Calculated properties

1. FeIr2 (space group P21/m, No. 11): PBEsol a 3.696 angstrom, unit-cell parameter b 3.776 angstrom, c-axis lattice parameter 5.927 angstrom
2. S2Se8Sn4Zr (space group Cm, No. 8): r2SCAN+D3(BJ) a 14.10 angstrom, unit-cell parameter b 3.782 angstrom, c-axis lattice parameter 14.50 angstrom, crystal density 5.425 g/cm^3, avg. NN distance r_NN 2.660 angstrom, angle between the a and c axes of the conventional cell 92.82 deg
3. Pt2PuSi2 (space group Cmme, No. 67), substitutional aluminum on the silicon site (AlSi) (4-fold site), 1 in 12: PBEsol (remark: not the ground state) a 5.864 angstrom, unit-cell parameter b 5.912 angstrom, c-axis lattice parameter 9.895 angstrom, average bond length at the dopant site (4 nearest neighbors) 2.476 angstrom, lattice volume change on a per-atom basis 0.465 %
4. CoGa4Ru2Sc (space group R-3m, No. 166), substitutional iridium on the cobalt site (IrCo), 1 in 4: r2SCAN a 4.258 angstrom, c-axis lattice parameter 21.72 angstrom, average bond length at the dopant site (8 nearest neighbors) 2.596 angstrom, lattice volume change on a per-atom basis 0.865 %
5. CaPd4Sn2Sr (space group P-6m2, No. 187), substitutional indium on the tin site (InSn), 1 in 8: r2SCAN a 4.593 angstrom, c-axis lattice parameter 9.770 angstrom, average bond length at the dopant site (6 nearest neighbors) 2.733 angstrom, lattice volume change on a per-atom basis -0.212 %
6. Pd2Rh (space group I4/mmm, No. 139), substitutional iridium on the rhodium site (IrRh), 1 in 9: r2SCAN a 2.736 angstrom, c-axis lattice parameter 11.79 angstrom, average bond length at the dopant site (12 nearest neighbors) 2.727 angstrom, lattice volume change on a per-atom basis 0.020 %
7. AlB2Fe2 (space group P4/mbm, No. 127): PBEsol a 5.553 angstrom, c-axis lattice parameter 2.811 angstrom, crystal density 6.141 g/cm^3, avg. NN distance r_NN 2.013 angstrom, shortest interatomic distance 1.773 angstrom
8. Ca3O4Zn (space group Pmn21, No. 31): r2SCAN a 7.629 angstrom, unit-cell parameter b 6.614 angstrom, c-axis lattice parameter 4.788 angstrom
9. Mg2PdY (space group Cmcm, No. 63): r2SCAN a 4.184 angstrom, unit-cell parameter b 10.18 angstrom, c-axis lattice parameter 8.257 angstrom
10. Bi2CsF7, (100) thin film, about 7 Å thick (on the ordered crystal's own axes): PBEsol a 4.533 angstrom, unit-cell parameter b 11.84 angstrom, avg. NN distance r_NN 2.312 angstrom, out-of-plane distance between the outermost atoms 6.478 angstrom
11. monoclinic LaO4Ta, substitutional molybdenum on the tantalum site (MoTa), 1 in 4: r2SCAN a 7.665 angstrom, unit-cell parameter b 5.555 angstrom, c-axis lattice parameter 7.833 angstrom, average bond length at the dopant site (6 nearest neighbors) 1.984 angstrom, lattice volume change on a per-atom basis -0.382 %
12. Sn4Bi2P (space group R-3m): r2SCAN a 4.303 angstrom, c-axis lattice parameter 37.71 angstrom, crystal density 7.611 g/cm^3, avg. NN distance r_NN 2.937 angstrom, shortest interatomic distance 2.851 angstrom
13. AgO5Se2 (space group P-1, No. 2), substitutional zinc on the silver site (ZnAg), 1 in 4: rVV10 a 5.359 angstrom, unit-cell parameter b 6.797 angstrom, c-axis lattice parameter 7.716 angstrom, average bond length at the dopant site (4 nearest neighbors) 2.017 angstrom, lattice volume change on a per-atom basis -2.385 %
14. Cd3S2Te2Zn (space group Pmm2, No. 25), substitutional iodine on the tellurium site (ITe) (next to 2 Cd and 2 Zn), 1 in 8: r2SCAN a 4.284 angstrom, unit-cell parameter b 4.377 angstrom, c-axis lattice parameter 12.31 angstrom, average bond length at the dopant site (4 nearest neighbors) 2.962 angstrom, lattice volume change on a per-atom basis 1.732 %
15. AlCoNiYZr (space group Pmm2, No. 25): r2SCAN a 4.110 angstrom, unit-cell parameter b 5.302 angstrom, c-axis lattice parameter 7.870 angstrom, crystal density 6.288 g/cm^3, avg. NN distance r_NN 2.561 angstrom, mean bond length at the Y site for 15-fold coordination 3.090 angstrom
16. Mo2O7Y2 pyrochlore, substitutional strontium on the yttrium site (SrY), 1 in 8: r2SCAN a 10.30 angstrom, average bond length at the dopant site (8 nearest neighbors) 2.548 angstrom, lattice volume change on a per-atom basis 0.961 %